According to r²SCAN, ReO3F (P2/c) has a r2SCAN band gap before spin-orbit correction of 3.45 eV.

At the r2SCAN+U level, Ba2LaCu2CoO7 (Pmmm) shows a NN Co–O separation of 1.79 Å, a NN Cu–O separation of 1.97 Å, a NN La–O separation of 2.51 Å and a NN Ba–O separation of 2.79 Å.

According to r2SCAN+rVV10, Ba2ScInSe5 (Cmc21) has a n(Se 4p) per atom summed over filled states of 5.0 and a selenium 4p band centre (filled states only, valence band top at zero) of -1.71 eV.

According to r²SCAN, Ba2PdAu4Ge3 (P-4m2) has a mean imaginary dielectric constant ε₂ due to interband transitions at wavelengths of 800 to 2500 nm of 26.

At the r²SCAN level, LaPt2Ga2 (I4/mmm) shows an interband imaginary permittivity ε″ at 3 eV of 8.8 and an interband imaginary permittivity ε″ at 5 eV of 9.9.

According to r²SCAN, Y3Ru3Ga (Cmcm) has an unscreened Drude plasma energy of 2.67 eV, a lowest unscreened intraband plasma energy over electric-field directions of 2.41 eV, an energy of the lowest-lying plasmon of 13.91 eV, a LSPR quality factor −ε′/ε″ (λ = 633 nm) of 0.05, a fraction of incident sunlight absorbed by an opaque specimen of 42 % and a visible light transmission (VLT) through a 10 nm film of 22 %.

According to r²SCAN, CuAmOS (P4/nmm) has an interband imaginary permittivity ε″ at 0.5 eV of 8.8, an interband imaginary permittivity ε″ at 0.75 eV of 5.4, an interband imaginary permittivity ε″ at 1 eV of 4.0, an interband imaginary permittivity ε″ at 1.25 eV of 2.6, an interband imaginary permittivity ε″ at 1.5 eV of 2.0 and an interband imaginary permittivity ε″ at 2 eV of 1.2.

According to r2SCAN+U, LiPbNpBr6 (P-31c) has a magnetisation μ_0M of 0.16 T.

At the r²SCAN level, Sr3Au3Zn2 (Cmcm) shows a calculated band gap in the presence of spin-orbit coupling of 0.00 eV.

At the r²SCAN level, Dy2MoO6 (C2/c) shows a zz component of the Mo electric-field-gradient tensor in its principal axis system of 9.30 ×10²¹ V/m², a η of the EFG at Mo of 0.93, a magnitude of C_Q(Mo) of 4.95 MHz and a frequency of the uppermost Mo NQR line of 1.32 MHz.

At the r2SCAN+U level, RaNiF4 (Cmc21) shows a ⟨μ_spin(Ni)⟩ including induced moments of 2 μB.

According to GW (G0W0@r2SCAN), beta-strontium imide has a calculated smallest direct gap of 3.87 eV, a spectral weight of the quasiparticle peak at the VBM of 0.76, a renormalisation factor Z at the conduction-band minimum of 0.83, a calculated band gap in the presence of spin-orbit coupling of 3.86 eV and a calculated spin-orbit-corrected direct band-gap energy of 3.86 eV.

According to r2SCAN+rVV10, Cs(NH3)OH (C2/m) has a hole effective mass along the b axis of 8.0 m_0, an effective hole mass along a direction tilted 3° from the normal to the b–c plane of 12 m_0 and a valence-band hole effective mass at an angle of 3° to c of 12 m_0.

At the r2SCAN+rVV10 level, FrHCl6 (C2/m) shows an energy above the hull (EAH) of 27 meV/atom, a calculated density of 3.23 g/cm³ and a formation enthalpy with spin-orbit coupling of -0.844 eV per atom.

According to HSE, Ca5C4S (Cm) has a calculated VBM–CBM gap of 0.0 eV.

According to r²SCAN, Ca2PdZn4Si3 (P-4m2) has a reflectance dip wavelength of 720 nm and a dip reflectivity R_dip of 36 %.

At the r2SCAN+U level, Cs2WF6 (P-3m1) shows an average Bader volume per Cs atom of 33.3 Å^3, an average Bader volume per W atom of 11.0 Å^3 and an average Bader volume per F atom of 15.8 Å^3.

At the r²SCAN level, Y2Ag3Zn (Pmm2) shows an elastic constant C44 of 21.4 GPa, an elastic constant C55 of 16.5 GPa and an elastic constant C66 of 18.9 GPa.

At the r²SCAN level, BaRhCu (P-6m2) shows an interband imaginary permittivity ε″ at 0.5 eV of 36, an interband imaginary permittivity ε″ at 0.75 eV of 20, an interband imaginary permittivity ε″ at 1 eV of 25, an interband imaginary permittivity ε″ at 1.25 eV of 20, an interband imaginary permittivity ε″ at 1.5 eV of 18 and an interband imaginary permittivity ε″ at 2 eV of 16.

According to r²SCAN, Lu-123 (Ba2LuCu3O7) has a ρλ product along the least favorable axis of 333 ×10⁻¹⁶ Ω m².

According to r2SCAN+U+rVV10, CsBiFeCl6 (C2) has an energy above the hull (EAH) of 46 meV/atom, a calculated density of 3.34 g/cm³ and a formation enthalpy with spin-orbit coupling of -1.382 eV per atom.

According to r²SCAN, Zr2MoGe6 (C222) has an interband imaginary permittivity ε″ at 3 eV of 24 and an interband imaginary permittivity ε″ at 5 eV of 15.

At the r2SCAN shifted to the HSE06 gap level, MgSc2HfS6 (R3) shows a photon energy at which the direct absorption coefficient reaches 1 μm⁻¹ of 2.88 eV, a calculated offset of the absorption onset above the band gap of 0.25 eV, a photon energy at which the direct absorption coefficient reaches 10 μm⁻¹ of 3.13 eV, a direct contribution to the absorption coefficient at 589 nm of 0.00 per μm and a theoretical maximum power conversion efficiency of a 0.5 μm thick solar cell from direct absorption of 5.5 %.

According to r²SCAN, La5Pd5Ag2 (C2/m) has a CIELAB lightness L* of 74, a colour parameter a* of 3, a CIELAB yellow-blue coordinate b* of 5 and a C* (CIELAB color) of 6.

According to r²SCAN, Y2TiPt9 (P4/mmm) has a shortest Pt–Pt bond length of 2.74 Å, a NN Ti–Pt separation of 2.74 Å and a NN Y–Pt separation of 2.86 Å.

At the r²SCAN level, Sr4BiPt4O11 (P-1) shows a calculated VBM–CBM gap of 0.2 eV.

According to r²SCAN, Sr6Au3P (P21/c) has a DOS at E_F with SOC of 0.54 per eV per atom.

According to r²SCAN, SrMgGa2Si (Imm2) has a reflectivity (450 nm) of 58 %, a reflectivity (550 nm) of 52 %, a reflectivity (633 nm) of 49 % and a reflectivity (650 nm) of 48 %.

At the r²SCAN level, RhIn2Sn (Cmcm) shows an optical absorption per unit volume of a small spherical particle in water between 400 and 700 nm of 12 μm²/μm³ and an optical absorption per unit volume of a small spherical particle in water between 700 and 1350 nm of 3.7 μm²/μm³.

According to r²SCAN, Mn3Pt4Cu (Pmmm) has a zz component of the Cu electric-field-gradient tensor in its principal axis system of -1.50 ×10²¹ V/m², a η of the EFG at Cu of 0.42, a magnitude of C_Q(Cu) of 7.97 MHz and a frequency of the uppermost Cu NQR line of 4.10 MHz.

According to r²SCAN, SrCa2Cu9 (R-3m) has a Sr 4d projected DOS at the Fermi level (states/eV per Sr atom) of 0.60, a Ca 3d projected DOS at the Fermi level (states/eV per Ca atom) of 0.54 and a Cu 3d projected DOS at the Fermi level (states/eV per Cu atom) of 0.10.

According to r²SCAN, Mg4NiBi (C2/c) has a plasma frequency ω_p of 3.15 eV, a Fermi velocity v_F (rms) of 4.85 ×10⁵ m/s, an electrical resistivity times electron MFP of 26.2 ×10⁻¹⁶ Ω m², a smallest intraband plasma frequency of 2.38 eV, a maximum Drude plasma frequency of 4.02 eV and a resistivity scaling figure of merit ρλ for the best axis of 18.0 ×10⁻¹⁶ Ω m².